{"compound": "GdScO3 with the perovskite structure", "system": "(001) film at +3% biaxial strain, space group Cc, pseudocubic axes a ≤ b", "method": "GGA-PBEsol", "remark": "not checked against measurements", "mean Sc polar displacement along the a axis [Å]": 0.147, "mean Sc polar displacement along the b axis [Å]": 0.147, "mean polar off-centring of scandium along the c axis [Å]": 0.122, "ionic polarization calculated from formal charges [μC/cm²]": 64.6}